First-principles data

Task: estimate the PET-OMat-S (machine-learned potential) result for Ni4Al (I4/m).
Answer: lowest zone-center optical phonon frequency (negative if imaginary) 186.9 1/cm

Q: What does PBEsol give for CaCuAl (No. 139)?
A: The lowest zone-center optical phonon frequency (negative if imaginary) is 72.88 1/cm.

Q: What does PBEsol give for YPdGe2 (No. 63)?
A: The lowest zone-center optical phonon frequency (negative if imaginary) is 43.36 1/cm.

Q: What does PBEsol give for NbW2AlN4 (No. 156)?
A: The lowest zone-center optical phonon frequency (negative if imaginary) is 32.57 1/cm.

Task: estimate the PBEsol result for Mg3La4Co2 (No. 10).
Answer: lowest zone-center optical phonon frequency (negative if imaginary) 49.95 1/cm

Q: What does PBEsol give for Mg2Sn5 (No. 127)?
A: The lowest zone-center optical phonon frequency (negative if imaginary) is 30.78 1/cm.

Task: estimate the PBEsol result for Zn2GeTe4 (I-42m).
Answer: lowest zone-center optical phonon frequency (negative if imaginary) 53.66 1/cm

Q: What does PET-MAD-S 1.6 (machine-learned potential) give for TaVB3 (Cmcm)?
A: The lowest zone-center optical phonon frequency (negative if imaginary) is 129.6 1/cm.

Q: What does PET-OMAD-S (machine-learned potential) give for SrInSn4 (No. 71)?
A: The lowest zone-center optical phonon frequency (negative if imaginary) is 48.48 1/cm.

Q: What does PBEsol give for BaRhCu2 (No. 166)?
A: The lowest zone-center optical phonon frequency (negative if imaginary) is 50.40 1/cm.

Task: estimate the rVV10 result for MnAsS4 (No. 12).
Answer: lowest zone-center optical phonon frequency (negative if imaginary) 115.4 1/cm

Q: What does PBEsol give for MnPt3Sb8 (R-3) (remark: not the ground state)?
A: The lowest zone-center optical phonon frequency (negative if imaginary) is 58.52 1/cm.

Q: What does PBEsol give for RhPtNiGa (F-43m)?
A: The lowest zone-center optical phonon frequency (negative if imaginary) is 134.1 1/cm.

Q: What does MACE-MPA-0 (machine-learned potential) give for Zr3Pd2In (P4/mmm)?
A: The lowest zone-center optical phonon frequency (negative if imaginary) is 56.31 1/cm.

Q: What does LDA give for SrCa2O3 (P-3m1)?
A: The lowest zone-center optical phonon frequency (negative if imaginary) is 126.4 1/cm.

Q: What does PBEsol give for TaMnCo2 (Fm-3m)?
A: The lowest zone-center optical phonon frequency (negative if imaginary) is 198.7 1/cm.

Q: What does PBEsol give for CaPdAlSi2 (No. 119)?
A: The lowest zone-center optical phonon frequency (negative if imaginary) is 96.95 1/cm.

Q: What does r2SCAN give for Ti5CrN6 (No. 12) (remark: not the ground state; doubtful)?
A: The lowest zone-center optical phonon frequency (negative if imaginary) is 170.4 1/cm.

Q: What does PET-OMat-S (machine-learned potential) give for VIrGa (No. 189)?
A: The lowest zone-center optical phonon frequency (negative if imaginary) is 79.93 1/cm.

Q: What does PET-MAD-S 1.6 (machine-learned potential) give for Li2RaSiS4 (No. 121)?
A: The lowest zone-center optical phonon frequency (negative if imaginary) is 63.99 1/cm.

Q: What does PET-OMAD-S (machine-learned potential) give for Ti4NbCN4 (No. 139)?
A: The lowest zone-center optical phonon frequency (negative if imaginary) is 133.8 1/cm.

Task: estimate the PBEsol result for Y2SSe2 (No. 71).
Answer: lowest zone-center optical phonon frequency (negative if imaginary) 92.11 1/cm, ⟨ε∞⟩ 7.422 and mean long-wavelength refractive index 2.724

Task: estimate the PBEsol result for Ni2CuSn4 (R-3m).
Answer: lowest zone-center optical phonon frequency (negative if imaginary) 72.10 1/cm

Q: What does PBEsol give for TaPd2Zn (P4/mmm)?
A: The lowest zone-center optical phonon frequency (negative if imaginary) is 115.1 1/cm.